First-principles data

| Crystal | Space group | System | experiment | Functional | Remark | Result |
|---|---|---|---|---|---|---|
| Cd2ZnS3 | C2, monoclinic | - | - | HSE06@PBE | - | calculated band gap 2.37 eV |
| rutile NiF2 | P42/mnm | - | ordered moment 2 μB (tetragonal, for Ni, 23 K) | r2SCAN meta-GGA | - | hole effective mass m_h* harmonically averaged over directions 6.117 m_e; highest spin moment of any atom 1.704 μB |
| EuSnO2S | P4/mmm, tetragonal | - | - | MACE-MPA-0 (machine-learned potential) | - | volume 17.2 Å3/atom |
| ZrTi2Si3O12 | P1, triclinic | - | - | SevenNet-l3i5+D3(BJ) (machine-learned potential) | - | volume 15.9 Å3/atom |
| BiRu2AsO6 | R3, rhombohedral | at 12 GPa | - | rev-vdW-DF2 | - | volume 11.1 Å3/atom |
| ordered W0.75Mo0.25STe | Pm, monoclinic | +3% uniaxial strain along [010] | - | PBE+D3(BJ) | - | volume 21.5 Å3/atom |
| Ta4V3C7 | R-3m, rhombohedral | +4.5% shear strain between [1-100] and [0001] | - | PET-MAD-S 1.6 (machine-learned potential) | - | E_strain 12.32 meV per atom; shear stress component 8.632 GPa |
| GeSe2 | P-3m1, trigonal | on the lattice of TiSe2 | - | r2SCAN+rVV10 | - | density of electronic states g(E) within roughly 0.2 eV on either side of the Fermi level 0.154 states/eV per atom |
| Ti3V3GeSi2 | P-62m, hexagonal | - | - | PET-OMat-S (machine-learned potential) | - | frequency of the lowest Γ-point optical mode (negative values denote imaginary frequencies) 142.4 cm-1 |
| La3Fe5SnO14 | P321, trigonal | - | - | PBE+U | - | a 8.338 Å; unit-cell edge length c 5.318 Å |
| SiC | P63/mmc, hexagonal | -1% uniaxial strain along [11-20] | - | DFT (PBE) | - | density of electronic states g(E) within roughly 0.2 eV on either side of the Fermi level 0.117 states/eV per atom; E_strain 1.492 meV per atom; longitudinal stress in uniaxial tension (+) or compression (−) -5.518 GPa |
| pyrite CuS2 | - | started as Pa-3 | - | r2SCAN+D3(BJ) | doubtful: it includes the strain energy of another functional's geometry | ΔE_f -0.28 eV atom⁻¹ |
| zincblende CdSe | - | +1.5% biaxial strain in the (111) plane | - | r2SCAN meta-GGA | - | frequency of the lowest Γ-point optical mode (negative values denote imaginary frequencies) 157.7 cm-1 |
| Na2CdGe | F-43m | - | - | DFT (PBE) | - | density of electronic states g(E) within roughly 0.2 eV on either side of the Fermi level 0.122 states/eV per atom; isotropic shear modulus μ (Hill approximation) 13.56 GPa; polycrystalline Young's modulus (Hill) 35.25 GPa; elastic stiffness c11 42.55 GPa; elastic stiffness c12 22.83 GPa; elastic stiffness c44 16.78 GPa |
| WZrS4 | P-6m2, hexagonal | - | - | GFN1-xTB (tight binding) | doubtful: it relaxed to a cell whose proportions differ from the given one's by over 8% | frequency of the lowest Γ-point optical mode (negative values denote imaginary frequencies) 24.22 cm-1 |
| ScCu2GaO4 | P-3m1 | - | - | MACE-MPA-0+D3(BJ) (machine-learned potential) | - | bulk modulus 131 GPa |
| YScO3 | P63/mmc, hexagonal | +1.5% biaxial strain in the (0001) plane | unstrained YScO3 (perovskite, Pnma): density 4.931 g/cm³ (from unit-cell volume) | DFT (PBE) | - | a 3.636 Å; unit-cell edge length c 12.21 Å; calculated density 4.321 g/cc; average nearest-neighbor distance 2.122 Å; shortest bond length from Y to its first coordination sphere 2.321 Å; longest Y bond length in the first coordination shell 2.321 Å |
| ilmenite NiTiO3 | R-3, rhombohedral | -1.2% uniaxial strain along [1-100] | unstrained NiTiO3 (trigonal, R-3): ordered moment 2.2 μB (for Ni, 4.2 K) | PBE+U | - | highest spin moment of any atom 1.742 μB |
| ordered Hf0.25Zr0.25Ti0.5O2 | C222, orthorhombic | - | - | SevenNet-l3i5 (machine-learned potential) | - | ΔE_f -3.22 eV atom⁻¹ |
| reidite (ZrSiO4) | I41/a | +2% biaxial strain in the (100) plane | - | r2SCAN meta-GGA | doubtful | electron effective mass 3.78 m_e |
| NbMoSn2S8 | Pmm2, orthorhombic | +2.25% biaxial strain in the (010) plane | - | PBE+D3(BJ) | - | density of electronic states g(E) within roughly 0.4 eV on either side of the Fermi level 0.436 states/eV per atom; E_strain 8.715 meV per atom; direction-averaged in-plane stress σ_ip (positive for tension) 3.034 GPa |
| Ge6SSe2Te3 | C2, monoclinic | - | - | DFT (PBE) | - | ΔE_f -0.14 eV atom⁻¹ |
| CsNaF2 | R-3m | +1% biaxial strain in the (0001) plane | - | DFT (PBEsol) | doubtful | hole effective mass m_h* harmonically averaged over directions 2.287 m_e |
| ordered PbS0.2Se0.4Te0.4 | R3m, rhombohedral | - | - | optB88-vdW | - | volume 31.7 Å3/atom |